Computed values

CdMnSSe (Cm); GGA-PBEsol; volume per atom 24.1 Å3/atom
FeNiBi2O8 (Imm2); r²SCAN; maximum local spin moment 3.870 μB
Rb2Co3HfF12 (R-3m); PBE+U; net spin moment 0.17 Bohr magnetons per atom
InGa3Al2N6 (Cm), +1.5% biaxial strain in the (001) plane; PBE+D3; calculated band-gap energy 1.58 eV
ordered Ge1.5Si1.5N4 (R-3m); GGA-PBE; calculated band-gap energy 2.68 eV
CoPd2Au2Cu (Pm); PET-OMat-S (machine-learned potential); Voigt–Reuss–Hill shear modulus 42.26 GPa; Hill Young's modulus EH 115.6 GPa; Poisson's ratio νH in the Hill approximation 0.368; isotropic aggregate VP 3.896 km s⁻¹; speed of sound (shear waves, polycrystal) 1.780 km s⁻¹; Debye temperature ΘD from the average sound velocity 241.5 K
Cd5STe4 (R3m), +1.6% uniaxial strain along [11-20], other dimensions held; GGA-PBEsol; elastic strain energy 1.346 meV atom⁻¹; tension-positive uniaxial stress 1.033 GPa
kappa-aluminum(III) oxide, +2% biaxial strain in the (001) plane, other dimensions held; r²SCAN; calculated minimum direct band gap 5.556 eV; vs experiment: unstrained Al2O3 (sapphire, R-3c): band gap 8.86 eV (perpendicular orientation)
Ta3Co3Ge2Si (P-6); PET-OMat-S (machine-learned potential); bulk modulus B 204 GPa
GePbC2 (R3m); r2SCAN+rVV10; volume per atom 15.3 Å3/atom
Ge3Si (C2/m), +3% uniaxial strain along [001]; GGA-PBE (remark: without LO-TO splitting); highest Γ-point phonon frequency 435 1/cm
ZrGeSi4N8 (Pm), +3% uniaxial strain along [001]; rVV10; calculated minimum direct band gap 2.462 eV
WTiC (R3m), on the lattice of ZrTiC; vdW-DF; mean density of states in a window of roughly ±0.2 eV centred on EF 0.679 states/eV per atom; mean carrier speed at the Fermi energy 2.450 10⁵ m/s
CrMoN2 (P-3m1), +2.25% uniaxial strain along [1-100], other dimensions held; GGA-PBE; mean density of states in a window of roughly ±0.2 eV centred on EF 0.679 states/eV per atom; mean carrier speed at the Fermi energy 4.326 10⁵ m/s
ordered Ga1.5Al0.5O3 (Cm), -1.5% biaxial strain in the (001) plane, other dimensions held; GGA-PBEsol; electron band mass 0.28 m_e
In2TeSe (Cm), +3.38% shear strain between [001] and [010]; SevenNet-l3i5+D3(BJ) (machine-learned potential); elastic strain energy 1.570 meV atom⁻¹; shear stress component 0.456 GPa
TiS2 (P-3m1); GFN1-xTB (tight binding) (remark: doubtful: it relaxed to a cell whose proportions differ from the given one's by over 8%); mean density of states in a window of roughly ±0.2 eV centred on EF 0.355 states/eV per atom; mean carrier speed at the Fermi energy 0.995 10⁵ m/s
HfVS4 (P-6m2); PBE+D3(BJ); crystallographic density Dx 5.227 g/cm^3; average nearest-neighbour interatomic distance 2.456 Å; unit-cell parameter a 3.341 Å; c 11.76 Å; average Hf-site bond length (6 nearest neighbors) 2.510 Å
ordered Mg0.25Zn0.75O (Amm2); r2SCAN+D3(BJ); volume per atom 11.7 Å3/atom
Lu3Sc5Se (P-62m); r²SCAN; mean density of states in a window of roughly ±0.2 eV centred on EF 1.042 states/eV per atom
Ta2Mo4Co7 (R3m); MACE-MPA-0 (machine-learned potential); Voigt–Reuss–Hill shear modulus 88.86 GPa; Hill Young's modulus EH 234.9 GPa; C11 343.4 GPa; C12 159.1 GPa; C13 150.2 GPa; C33 373.1 GPa
ordered Hf0.5Zr0.5O2 (I41/a), +1.5% uniaxial strain along [001]; GGA-PBE; elastic strain energy 1.770 meV atom⁻¹; tension-positive uniaxial stress 3.498 GPa
SnWO5 (Pmn21), at 6 GPa; r²SCAN; unit-cell parameter a 3.771 Å; b 3.836 Å; c 13.18 Å; crystallographic density Dx 6.660 g/cm^3; average nearest-neighbour interatomic distance 1.871 Å; distance from tin to the closest atom in its first coordination shell 1.916 Å
NbNiCo2 (P4/mmm); GGA-PBEsol; lowest optical phonon frequency at Γ (imaginary shown as negative) 178.4 1/cm